With r²SCAN ΔSCF on r²SCAN+rVV10 geometries, we obtain for a C atom (bonded to O and 3 C; C-O 1.44 Å, C-C 1.53 Å; one of 3 alike) of intact adsorbed Hf(OtBu)4 on bare Mo(110) surface (θ = 0.65 nm⁻²) (remark: not checked against measurements) a core-level C 1s binding-energy shift (relative to C bonded to O and 3 C in gaseous Hf(OtBu)4, after adding the adsorbate-free surface's work function) of -0.28 eV, an initial-state part of the C 1s shift (relative to C bonded to O and 3 C in gaseous Hf(OtBu)4, after adding the adsorbate-free surface's work function) of 1.74 eV and a final-state (screening) part of the C 1s shift (relative to C bonded to O and 3 C in gaseous Hf(OtBu)4, after adding the adsorbate-free surface's work function) of -2.02 eV.
With HSE06 ΔSCF on r²SCAN+rVV10 geometries, we obtain for a C atom (in C5H5Hf; bonded to H, 2 C and Hf; one of 5 alike) of the adsorbed product of the step O-H* + (O)2Hf(C5H5)(NMe2)* → (O)3Hf(C5H5)* + HNMe2 (earlier: HfCp(NMe2)3 binds at O-H and loses NMe2 as HNMe2, then the grafted group loses NMe2 as HNMe2 to another O-H) on hydroxylated monoclinic HfO2(-111), with 2.3 terminal OH and 2.3 bridging OH per nm² (coverage 0.76 per nm²) (remark: not checked against measurements; the product may have lower forms) a core-level C 1s binding-energy shift (relative to C bonded to H, 2 C and Hf in gaseous HfCp(NMe2)3) of 0.20 eV.
With HSE06 ΔSCF on r²SCAN+rVV10 geometries, we obtain for a C atom (in C2H6N; bonded to 3 H and N; C-N 1.46 Å) of reacted W(NtBu)2(NMe2)2 (split into C10H24N3W (on Al and N) and C2H6N (on Al)) on bare AlN (10-10) substrate (θ = 0.59 nm⁻²) (remark: not checked against measurements; other products may be lower) a core-level C 1s binding-energy shift (relative to C bonded to 3 H and N in gaseous W(NtBu)2(NMe2)2) of -1.11 eV.
With PBEsol ΔSCF on r²SCAN+rVV10 geometries, we obtain for a C atom (in CH3Al; bonded to 3 H and Al) of the adsorbed product of the step O-H* + O-AlMe2* → (O)2AlMe* + CH4 (earlier: AlMe3 monomer binds at O-H and loses Me as CH4) on hydroxylated (0001) surface of α-Al2O3 with a bridging OH density of 15.3 nm⁻² (θ = 0.73 nm⁻²) (remark: not checked against measurements; the product may have lower forms) a core-level C 1s binding-energy shift (relative to C bonded to 3 H and Al in gaseous AlMe3) of -1.68 eV.
Calculations on a C atom (bonded to 2 C and F; one of 2 alike) of intact adsorbed hexafluorobutadiene on bare, unpassivated (101) surface of the anatase polymorph of TiO2 (θ = 0.86 nm⁻²) with HSE06 ΔSCF on r²SCAN+rVV10 geometries (remark: not checked against measurements; at best metastable, as a reacted form is lower) yield a core-level C 1s binding-energy shift (relative to C bonded to 2 C and F in gaseous C4F6) of -0.61 eV.
Calculations on a C atom (in C3H9Si; bonded to 3 H and Si; one of 3 alike) of reacted SiMe3Cl (split into C3H9FSi (with F from the slab, with no bond to the surface) and Cl (on Zn)) on fluorinated wurtzite ZnO(0001), with 5.6 bridging F per nm² (θ = 0.92 nm⁻²) with PBEsol ΔSCF on r²SCAN+rVV10 geometries (remark: not checked against measurements; the slab has an unscreened polarization field; other products may be lower) yield a core-level C 1s binding-energy shift (relative to C bonded to 3 H and Si in gaseous SiMe3Cl) of -0.32 eV.
Calculations on C on O's site next to La on Zr's site in monoclinic ZrO2 (space group P21/c) (charge -1, on the O site with 4 Zr at 2.15 to 2.27 Å, atom: C with 1 O at 1.54 Å, 3 Zr at 2.10 to 2.37 Å and 1 La at 2.48 Å, part of the defect) with HSE06 ΔSCF on r²SCAN geometries (remark: such values missed their lab check) yield a core-level C 1s binding-energy shift (relative to interstitial C at charge +4) of -10.00 eV.
Calculations on a C atom (in a molecule with no bond to the surface; bonded to 3 H and C; one of 3 alike) of intact adsorbed tBuNH2 on OH-terminated amorphous SiO2 (4.1 OH nm⁻²) (θ = 0.69 nm⁻²) with HSE06 ΔSCF on r²SCAN+rVV10 geometries (remark: not checked against measurements; one small patch, and a learned potential made the glass; the surface is metastable, as it has a lower form; at best metastable, as a reacted form is lower) yield a core-level C 1s binding-energy shift (relative to C bonded to 3 H and C in gaseous tBuNH2) of -0.32 eV.